{"compound": "Dy3Cd8", "space_group": "R-3m", "method": "r2SCAN+rVV10", "theoretical density [g/cc]": 9.13, "energy above the convex hull of competing phases [meV/atom]": 14, "DOS(E_F) [per eV per atom]": 0.27}